Calculated properties

r²SCAN+rVV10 gives a full inhibitor layer of (diethylamino)trimethylsilane (bound by SiMe3(NEt2) + H* → SiC3H9* + C4H11N) on amorphous SiO2 with 4.1 OH/nm² (grafting density 2.8 molecules/nm², 1.45 nm² simulation cell) (remark: one patch of a glass that a learned potential made; the slab has a lower form) a diameter of the widest opening once the most weakly held molecule is removed of 5.1 Å, a fraction of the surface covered by the molecules' van der Waals spheres of 0.79, a diameter of the widest opening of 3.2 Å and a mean height of the molecules' top atoms above the surface of 3.1 Å. ωB97X-D3(BJ) predicts that gaseous ZnH(SH)⁺ (doublet, cation of: hydrido(sulfanyl)zinc) has a Hirshfeld charge on the Zn atom of 0.60 e, a Hirshfeld charge on the lone H on the central Zn of -0.06 e, a Hirshfeld charge on the sulfanyl ligand of 0.46 e, a Hirshfeld spin population on the Zn atom of 0.04, a Hirshfeld spin population on the lone H on the central Zn of -0.01 and a Hirshfeld spin population on the sulfanyl ligand of 0.97. transition-state theory on optB88-vdW//r²SCAN+rVV10 predicts that tricarbonyl(trimethylenemethane)ruthenium adsorbed on a full inhibitor layer of aniline (bound by aniline → C6H6N* + ½ H2; 2.0 per nm²) on bare Co(0001) slab (1.47 nm² slab cell, gas phase at 10 Pa) (remark: not checked against measurements; it binds more strongly between the inhibitors; rates may be too high at low temperature; the inhibitors move aside, over an unknown barrier; with estimated vibrations) has a log10 of the equilibrium fractional coverage by the intact molecule, ignoring reactions (250 °C) of -9.3. r2SCAN predicts that Zn at the Ru(0001)/bcc Ta(110) coincidence interface (solute coverage 1 atom per 0.76 nm², 6:5 coincidence cell, 19.5° rotation, Ta strained 0.2% and -1.8%) (remark: not checked against measurements; an idealized interface, with no sites tried inside the Ta; the conductor would break within itself first) has a free-surface segregation energy from a substitutional site in bulk Ru (negative if bound) (solute on the Ta fracture surface) of -0.82 eV. optB88-vdW//rev-vdW-DF2 gives the conversion of cyclo[C(CH3)(SiCl)CHCHCHCH]* to cyclo[C(CH3)(Si)CHCHCHCH]* + Cl* over PtSi(011) (Si-terminated, axes chosen so that b < a < c) (remark: the same calculation in rev-vdW-DF2 missed its lab check; the surface itself rearranges) an activation barrier from the adsorbed reactant of 0.36 eV. LAK on r²SCAN geometries gives a Zn atom (bonded to 4 O at 1.87 to 2.04 Å) in amorphous InGaZnO_x (In/Ga/Zn molar ratio 3/1/2) (quenched sample no. 5, free of defects) (remark: such values missed their lab check; a learned potential made the glass) a quadrupole coupling C_Q of ⁶⁷Zn of 24.4 MHz. r²SCAN+rVV10 predicts that a slab model of the orthorhombic Pca21 HfO2 (011) surface (free-standing, 6 cation layers) (polar axis along c, 3 H2O adsorbed on each surface and 1 H⁺ transferred from the positive to the negative surface per 37 Å² cell) (remark: not checked against measurements) has a mean bond length of H2O bound to 1 cation (at the polarization's positive face) of 2.16 Å and a mean Bader charge of H2O bound to 1 cation (at the polarization's positive face) of 0.01 e. r²SCAN+rVV10 gives N-doped Pca2₁ Hf0.5Zr0.5O2 with N substituting on 3.12% of the anion sublattice and compensating O vacancies on 1.56% of O sites ((001) film, ε_xx = ε_yy = 0%, single SQS cell (Hf16Zr16O61N2)) a mean Born effective charge of Hf of 5.21 e, a mean Born effective charge of Zr of 5.28 e, a mean Born effective charge of O of -2.65 e and a mean Born effective charge of N of -3.11 e.